DFT results

Within DFT-r2SCAN, LaNiPt2 (R-3m) is found to have a Fermi-level density of states of 0.58 per eV per atom.
MgTiCoIr (F-43m) was studied in DFT-r2SCAN, where its Fermi-level density of states equals 0.32 per eV per atom.
NbMn$_4$Fe (F-43m) was studied in DFT-r2SCAN, where its Fermi-level density of states equals 0.69 per eV per atom.
Pu2C2Br (C2/c) was studied in DFT-r2SCAN, where its Fermi-level density of states equals 0.78 per eV per atom.